Formula  Symmetry  System  Theory  Remark  Result
wurtzite BAs  P63mc, no. 186  -  revPBE  doubtful: it includes the strain energy of another functional's geometry  formation enthalpy -0.02 eV per atom
Fe4CoPtNi4  Pm  +3% biaxial strain in the (001) plane  MACE-MPA-0 (machine-learned potential)  -  V/N 12.4 A^3/atom
Cd2Sb2O7  Fd-3m, no. 227  uniaxially strained by +3% along [001]  HSE06@PBE  -  calculated direct band gap 2.106 eV
Al5In3P2As2Sb4  Cm, no. 8  -  PET-OMat-S (machine-learned potential)  -  formation enthalpy -0.23 eV per atom